amorphous SiO₂ with 4.1×10¹⁴ OH/cm², reaction O-H* + AlCl3 → O-AlCl2* + HCl at a full inhibitor layer of (dimethylamino)trimethylsilane (bound by SiMe3(NMe2) + H* → SiC3H9* + C2H7N; 2.8 per nm²), supercell area 1.45 nm², p_gas = 10 Pa | transition-state theory on r2SCAN+rVV10 (remark: not checked against measurements; one patch of a glass that a learned potential made; the slab has a lower form; with estimated vibrations) | log10 of the forward prefactor in s⁻¹ at 250 °C, with the adsorbed state as the initial state 13.1 | log k (base 10, k in s⁻¹) for the surface reaction from the adsorbed state at 250 °C 0.9
clean Ru(0001) surface, reaction [C2H5O]* + Ru(tmm)(CO)3 → [C2H5O]Ru(tmm)(CO)2* + CO (Ru(tmm)(CO)3 = tricarbonyl(trimethylenemethane)ruthenium) at a full inhibitor layer of ethanol (bound by EtOH → C2H5O* + ½ H2; 5.7 per nm²), supercell area 1.57 nm², p_gas = 10 Pa | transition-state theory on r2SCAN+rVV10 (remark: not checked against measurements; from a constrained structure, not a true saddle; with estimated vibrations) | log10 of the forward prefactor in s⁻¹ at 250 °C, with the adsorbed state as the initial state 12.5 | log k (base 10, k in s⁻¹) for the surface reaction from the adsorbed state at 250 °C -23.3
clean Cu(111) surface, reaction AlMe2(OiPr) → AlMe(OiPr)* + Me* (AlMe2(OiPr) = isopropoxodimethylaluminium) at a full inhibitor layer of acetic acid (bound by AcOH → C2H3O2* + ½ H2; 6.7 per nm²), supercell area 1.48 nm², p_gas = 10 Pa | transition-state theory on r2SCAN+rVV10 (remark: not checked against measurements; a higher saddle may lie on the way; an unconfirmed saddle; the inhibitors move aside, over an unknown barrier; with estimated vibrations) | log10 of the forward prefactor in s⁻¹ at 250 °C, with the adsorbed state as the initial state 13.1 | log k (base 10, k in s⁻¹) for the surface reaction from the adsorbed state at 250 °C 3.4
fluorine-functionalized amorphous Al₂O₃ at a coverage of 7.2 F/nm², reaction SiMe3(NMe2) → SiMe3* + NMe2* (SiMe3(NMe2) = (dimethylamino)trimethylsilane), supercell area 1.11 nm², p_gas = 10 Pa | transition-state theory on r2SCAN+rVV10 (remark: this method missed its lab check on sticking probabilities; one patch of a glass that a learned potential made; the slab has a lower form; with estimated vibrations) | log10 of the forward prefactor in s⁻¹ at 250 °C, with the adsorbed state as the initial state 13.3 | log k (base 10, k in s⁻¹) for the surface reaction from the adsorbed state at 250 °C -6.3
clean W(110) surface, reaction HfCl4 → HfCl3* + Cl* at a full inhibitor layer of acetic acid (bound by AcOH → C2H3O2* + ½ H2; 7.4 per nm²), less one molecule per cell,, supercell area 1.48 nm², p_gas = 10 Pa | transition-state theory on r2SCAN+rVV10 (remark: not checked against measurements; the inhibitors move aside, over an unknown barrier; with estimated vibrations) | log10 of the forward prefactor in s⁻¹ at 250 °C, with the adsorbed state as the initial state 11.3 | log k (base 10, k in s⁻¹) for the surface reaction from the adsorbed state at 250 °C -6.4
a-Si₃N₄ with an areal density of 4.3 per nm² for NH₂ and 4.3 per nm² for NH, reaction [C5H9O2]* + HfCl4 → Cl* + [C5H9O2]HfCl3 at a full inhibitor layer of pivalic acid (bound by tBuCOOH + NH2* → C5H9O2* + NH3; 3.4 per nm²), supercell area 1.16 nm², p_gas = 10 Pa | transition-state theory on r2SCAN+rVV10 (remark: not checked against measurements; from a constrained structure, not a true saddle; its edge-sharing tetrahedra may be unusually reactive; one patch of a glass that a learned potential made; the slab has a lower form; with estimated vibrations) | log10 of the forward prefactor in s⁻¹ at 250 °C, with the adsorbed state as the initial state 10.8 | log k (base 10, k in s⁻¹) for the surface reaction from the adsorbed state at 250 °C -24.7
amorphous HfO₂ with 6.7×10¹⁴ OH/cm², reaction HfCl4 → HfCl3* + Cl* at a full inhibitor layer of butanethiol (bound by BuSH + OH* → C4H9S* + H2O; 3.3 per nm²), supercell area 1.19 nm², p_gas = 10 Pa | transition-state theory on r2SCAN+rVV10 (remark: not checked against measurements; an unconfirmed saddle; one patch of a glass that a learned potential made; with estimated vibrations) | log10 of the forward prefactor in s⁻¹ at 250 °C, with the adsorbed state as the initial state 12.7 | log k (base 10, k in s⁻¹) for the surface reaction from the adsorbed state at 250 °C 5.7
bare (100) face of TiN, reaction MoCl5 → MoCl4* + Cl* at a full inhibitor layer of hexanethiol (bound by HexSH → C6H13S* + ½ H2; 5.6 per nm²), supercell area 1.78 nm², p_gas = 10 Pa | transition-state theory on r2SCAN+rVV10 (remark: not checked against measurements; from a constrained structure, not a true saddle; the adsorbed precursor is ionized, so this holds only at about one per cell; the inhibitors move aside, over an unknown barrier; the top may be a constrained point on the way into the layer; with estimated vibrations) | log10 of the forward prefactor in s⁻¹ at 400 °C, with the adsorbed state as the initial state 12.2 | log k (base 10, k in s⁻¹) for the surface reaction from the adsorbed state at 400 °C -9.5